{"formula": "tetragonal BiOBr", "sg": "P4/nmm", "case": "neutral V_Bi, 24-atom cell, from the pure elements", "xc": "MACE-MPA-0 (machine-learned potential)", "remark": "doubtful: it includes the strain energy of another functional's geometry", "defect formation energy [eV]": 5.23}
{"formula": "ScNbC₂", "sg": "R3̄m", "case": "neutral V_C, under -0.5% of biaxial strain in the (0001) plane ({111} on the underlying cubic axes), 28-atom cell, from the pure elements", "xc": "PET-MAD-S 1.6 (machine-learned potential)", "defect formation energy [eV]": 0.10}
{"formula": "AgBiBa6N2", "sg": "P-6m2", "xc": "r²SCAN+D3(BJ)", "remark": "doubtful", "mean density of states in a window of roughly ±0.4 eV centred on E_F [states/eV per atom]": 0.539}
{"formula": "Cs₄NCl", "sg": "P4̄3m", "xc": "MACE-MPA-0 (machine-learned potential)", "highest Γ-point phonon frequency of the simulation cell [cm⁻¹]": 265.1}
{"formula": "L11 NiCu(101̄0) surface", "case": "4.3 Å film", "xc": "PBEsol", "surface energy γ [J m⁻²]": 2.31}
{"formula": "CuIn₂(010) surface", "sg": "C2/m", "case": "8.9 Å film", "xc": "LDA", "vacuum work function [eV]": 4.14}
{"formula": "Li₂Pd₄BiAsO₈", "sg": "P4mm", "xc": "PBE", "electron effective mass [m_e]": 0.51}
{"formula": "PdNiSi₂(010) surface", "sg": "P2₁/m", "case": "6.7 Å film", "xc": "LDA", "surface energy γ [J m⁻²]": 1.95}
{"formula": "Si₄Ge₃C", "sg": "P4̄3m", "case": "B_Ge, 1 in 12", "xc": "PBEsol", "a [Å]": 5.188, "doped-site bond distance d_avg, averaged over the 4 nearest neighbours [Å]": 2.031, "relative change in mean atomic volume [%]": -3.451}
{"formula": "InGaAlAs₃", "sg": "Imm2", "xc": "MACE-MPA-0 (machine-learned potential)", "V/N [Å^3/atom]": 25.5}
{"formula": "WSeTe", "sg": "P6₃mc", "case": "2D slab, 2 layers", "xc": "LDA", "computed smallest direct gap [eV]": 0.987}
{"formula": "Li₂HCl(101̄0) surface", "sg": "R3̄m", "case": "5.8 Å film", "xc": "PBE+D3(BJ)", "computed smallest direct gap [eV]": 4.085}
{"formula": "argutite (GeO₂)", "measured": "a = 4.395, c = 2.859 Å (rutile), density = 6.239 g/cm³ (tetragonal, 298 K)", "xc": "r2SCAN", "a [Å]": 4.411, "unit-cell parameter c [Å]": 2.870, "ρ_calc [g/cm^3]": 6.223, "average nearest-neighbor distance ⟨d_NN⟩ [Å]": 1.877, "smallest interatomic separation [Å]": 1.877}
{"formula": "PbHfS₃(010) surface", "sg": "Pnma", "case": "3.8 Å film", "xc": "HSE06", "electron affinity [eV]": 3.76}
{"formula": "Hf₃ZrCN₃", "sg": "Amm2", "xc": "PBE+SOC", "remark": "doubtful: it includes the strain energy of another functional's geometry", "formation energy from the elements [eV/atom]": -1.55}
{"formula": "Heusler MnNi₂Sb", "measured": "saturation moment per atom = 0.825 μB", "xc": "LDA", "magnetic moment [μ_B/atom]": 0.92}
{"formula": "α-SnO", "sg": "P4/nmm", "case": "F substituting for O, 1 in 16", "xc": "LDA", "mean density of states in a window of roughly ±0.4 eV centred on E_F [states/eV per atom]": 0.069}
{"formula": "3R-MoSSe", "sg": "R3m", "case": "2D slab, 2 layers", "xc": "PBE+D3(BJ)", "average nearest-neighbor distance ⟨d_NN⟩ [Å]": 2.446, "thickness between the outermost atoms [Å]": 9.463, "average interlayer spacing [Å]": 6.220}
{"formula": "InGaS₃", "sg": "Cm", "xc": "PET-OMAD-S (machine-learned potential)", "Voigt–Reuss–Hill shear modulus [GPa]": 24.09, "E_Hill [GPa]": 63.47, "ν (Hill average)": 0.317, "longitudinal wave speed c_L in a polycrystal [km s⁻¹]": 4.506, "aggregate shear-wave velocity V_S [km s⁻¹]": 2.331, "Debye temperature from elastic constants [K]": 281.5}
{"formula": "TiO₂(010) surface", "sg": "Pnma", "case": "5.7 Å film", "measured": "bulk TiO2 (anatase, I41/amd): smallest direct gap = 3.5 eV", "xc": "HSE06", "computed smallest direct gap [eV]": 5.059}
{"formula": "ScAlO3", "sg": "R3c", "xc": "PBEsol", "a [Å]": 5.073, "unit-cell parameter c [Å]": 13.20}
{"formula": "ZrSn₂S₆", "sg": "C2/m", "case": "2D slab, 1 layer", "xc": "r²SCAN+D3(BJ)", "ionization potential (IP) [eV]": 6.97}
{"formula": "cadmoselite (CdSe)", "case": "As_Se, 1 in 18", "xc": "optB88-vdW", "remark": "doubtful", "cell spin magnetic moment [μ_B]": 0.354, "maximum local spin moment [μ_B]": 0.117}
{"formula": "hexagonal Ni₂P", "xc": "PBEsol", "mean density of states in a window of roughly ±0.4 eV centred on E_F [states/eV per atom]": 0.526}